an adatom of Zr on free-standing monolayer 2H-MoSe2 by r2SCAN+rVV10 + spin-orbit coupling (remark: such values missed their lab check) => transition level above valence band (+2/+1) -0.05 eV, transition level below conduction band (+2/+1) 1.51 eV, transition level relative to the vacuum level (+2/+1) -5.53 eV
trigonal LN, Cd_Nb by HSE (remark: a charge may not be stable; the host's gap is unsure) => transition level above valence band (+3/+2) 1.04 eV, transition level below conduction band (+3/+2) 4.09 eV, transition level above valence band (+2/+1) 1.21 eV, transition level below conduction band (+2/+1) 3.92 eV
silicon (Si), C_Si–S_Si, in its lowest form at each charge by DD-r2SCAN => transition level above valence band (+1/0) 0.41 eV, pressure coefficient of the transition level's height above the valence band (+1/0) -13 meV/GPa, pressure coefficient of the transition level's depth below the conduction band (+1/0) -4 meV/GPa
monoclinic HfO2 (P21/c), Ti on Hf's site next to a vacancy of O, on the O site with 4 Hf neighbours at a mean 2.20 Å, net spin 1 μB at charge -1 and 2 μB at charge -2 by HISS (remark: this method missed its lab check) => transition level above valence band (-1/-2) 5.78 eV, transition level below conduction band (-1/-2) 0.80 eV
ordered Hf0.5Zr0.5O2 (P21, #4), K_Zr, an ordered alloy by HSE (remark: a charge may not be stable; the host's gap may be too narrow) => transition level above valence band (-1/-2) 1.47 eV, transition level below conduction band (-1/-2) 4.27 eV, transition level above valence band (-2/-3) 1.51 eV, transition level below conduction band (-2/-3) 4.22 eV
quartz (silicon dioxide) (P3221, #154), B_Si–Cu_i, net spin 1 μB at charge -1 and 0 μB at charge -2, in a metastable form at charge -2 by HSE (remark: one charge is never the lowest (negative U)) => transition level above valence band (-1/-2) 6.52 eV, transition level below conduction band (-1/-2) 1.31 eV
α-aluminum oxide, F_O–Zr_Al, in its lowest form at each charge by r²SCAN (remark: the spin is unsure; not checked against measurements) => transition level above valence band (0/-1) 5.82 eV, pressure coefficient of the transition level's height above the valence band (0/-1) -5 meV/GPa, pressure coefficient of the transition level's depth below the conduction band (0/-1) 55 meV/GPa
zinc blende ZnS, Pb_Zn, in its lowest form at each charge by DD-r2SCAN (remark: not checked against measurements) => transition level above valence band (+1/0) 1.35 eV, pressure coefficient of the transition level's height above the valence band (+1/0) 12 meV/GPa, pressure coefficient of the transition level's depth below the conduction band (+1/0) 50 meV/GPa
gallium(III) arsenide (GaAs), As_Ga–V_Ga, net spin 0 μB at charge -1 and 1 μB at charge -2 by r²SCAN (remark: this method missed its lab check) => transition level above valence band (-1/-2) 0.94 eV, transition level below conduction band (-1/-2) 0.01 eV
ordered Ga0.25Al0.75P (P-43m, #215), Ru_Al, an ordered alloy by HSE (remark: less sure for a partly filled d or f shell; a charge may not be stable) => transition level above valence band (-1/-2) 2.23 eV, transition level below conduction band (-1/-2) 0.08 eV
C40 molybdenum disilicide, Mn_i by r2SCAN with HSE06 band edges (remark: an unsure finite-size correction; a lower state may be missing; less sure for a partly filled d or f shell; a charge may not be stable; this method missed its lab check) => transition level above valence band (-1/-2) 0.36 eV, transition level below conduction band (-1/-2) 0.18 eV
GeAsSe (Pnna, #52), Pd_i by DD-RSH-CAM (remark: a lower state may be missing; less sure for a partly filled d or f shell; this method missed its lab check) => transition level above valence band (+2/+1) 0.43 eV, transition level below conduction band (+2/+1) 2.03 eV, transition level above valence band (+1/0) 0.95 eV, transition level below conduction band (+1/0) 1.51 eV
free-standing 2H-MoTe2 monolayer with Nb at the Te site by HSE (remark: the defect holds the carrier little better than the perfect sheet does; such values missed their lab check) => transition level above valence band (-1/-2) 1.89 eV, transition level below conduction band (-1/-2) -0.32 eV, transition level relative to the vacuum level (-1/-2) -3.32 eV
anatase (titania), Ca_Ti by DD-RSH-CAM => transition level above valence band (+1/0) 1.51 eV, transition level below conduction band (+1/0) 3.15 eV
gallium(III) phosphide (GaP), As_Ga, net spin 0 μB at charge +2 and 1 μB at charge +1 by DD-r2SCAN (remark: the same atoms are lower as another defect) => transition level above valence band (+2/+1) 0.74 eV, transition level below conduction band (+2/+1) 1.61 eV
ordered In0.5Al0.5P (P-4m2, #115), Co_In by r2SCAN with HSE06 band edges (remark: less sure for a partly filled d or f shell; a charge may not be stable; this method missed its lab check) => transition level above valence band (-1/-2) 2.19 eV, transition level below conduction band (-1/-2) 0.07 eV